Computed values

rutile hafnium oxide was studied in hybrid DFT (HSE06), where its formation energy equals -3.60 eV/atom. When HfO2 (phase not stated) is measured, the formation enthalpy is -1113.7 kJ/mol. Within DFT (r2SCAN), Al₈CuO₂₈Si₇ [P1, No. 1] is found to have a formation energy of -2.91 eV/atom. O₅Ti₄ [I4/m, No. 87] was studied in DFT (r2SCAN), where its formation energy equals -2.97 eV/atom. InGaSeS2 [Cmc21] was studied in hybrid DFT (HSE06), where its formation energy equals -0.72 eV/atom. Within DFT (r2SCAN), CoMo₃Zr₂ [P6₃/mmc, No. 194] is found to have a formation energy of -0.10 eV/atom. YMg4Pd [Cmcm] was studied in r2SCAN+rVV10, where its formation energy equals -0.32 eV/atom. NaBaAgH4 [P3m1] was studied in DFT (r2SCAN), where its formation energy equals -0.32 eV/atom. Within DFT (r2SCAN), FeLa₄Ni₃O₁₂ [P-1, No. 2] is found to have a formation energy of -2.56 eV/atom. Within DFT (r2SCAN), HgRuSc₂ [Fm-3m, No. 225] is found to have a formation energy of -0.48 eV/atom. Within DFT (r2SCAN), marcasite-type RuTe2 [Pnnm] is found to have a formation energy of -0.40 eV/atom. Experimentally, RuTe2 (pyrite type, Pa-3) has a formation enthalpy of -179 kJ/mol (298 K). Within r2SCAN+rVV10, chromium(II,III) fluoride (Cr₂F₅) [C2/c, No. 15] is found to have a formation energy of -2.94 eV/atom. Lu₂O₅Zr [C2/c, No. 15] was studied in hybrid DFT (HSE06), where its formation energy equals -3.60 eV/atom.